Calculated properties

iron aluminum germanide (Fe6AlGe) (space group P-6m2), neutral Fe vacancy (site 1 of 2), 24-atom cell
functional: GGA-PBEsol
density of states within about 0.4 eV of the Fermi level: 0.873 states/eV per atom
spin polarisation near the Fermi level: -21.05 %
net spin moment of the cell: 35.07 μB
largest spin moment on one atom: 2.174 μB

Nb8AgAu23 intermetallic (space group I4mm)
functional: rev-vdW-DF2
density of states within about 0.4 eV of the Fermi level: 0.552 states/eV per atom

Hf4Sb2AsP (space group P-3m1), neutral As on the P site, 32-atom cell
functional: v2-sregTM
density of states within about 0.4 eV of the Fermi level: 0.257 states/eV per atom

LaSc3Al8 (space group Cm)
functional: HISS
density of states within about 0.4 eV of the Fermi level: 0.423 states/eV per atom

barium ruthenium nitride (Ba3RuN3) (space group P6_3/m), neutral Ru vacancy, 28-atom cell
functional: SOGGA
density of states within about 0.4 eV of the Fermi level: 0.673 states/eV per atom

Rh2NiZn3 intermetallic (space group P-3m1), Ga substitutional on Zn (next to 1 Ni, 7 Rh and 6 Zn), 1 in 18
functional: optPBE-vdW
density of states within about 0.4 eV of the Fermi level: 0.452 states/eV per atom

Ta3Nb2Au intermetallic (space group Cmmm)
functional: r²SCAN+SOC
density of states within about 0.4 eV of the Fermi level: 0.826 states/eV per atom
energy of mixing from Nb5Au and Ta5Au in the Cmmm structure: -16.11 meV/atom

Fe3Al4 intermetallic (space group I4/mmm), Cr substitutional on Fe (9-fold site), 1 in 15
functional: GGA-PBEsol
remark: doubtful
density of states within about 0.4 eV of the Fermi level: 0.518 states/eV per atom
spin polarisation near the Fermi level: 17.35 %
net spin moment of the cell: 13.16 μB
largest spin moment on one atom: 1.954 μB

Ti5IrGa2 intermetallic (space group I4/mmm), Al substitutional on Ga, 12.5% Al
functional: LDA
density of states within about 0.4 eV of the Fermi level: 0.882 states/eV per atom

MgNi4Zn (space group F-43m)
functional: SCAN
density of states within about 0.4 eV of the Fermi level: 0.908 states/eV per atom

Ba2InGa3 intermetallic (space group Fmmm), neutral In vacancy, 24-atom cell
functional: r²SCAN+D3(BJ)
density of states within about 0.4 eV of the Fermi level: 0.549 states/eV per atom

tungsten aluminum carbide (WAlC2) (space group P3m1)
functional: GGA-PBEsol
density of states within about 0.4 eV of the Fermi level: 0.372 states/eV per atom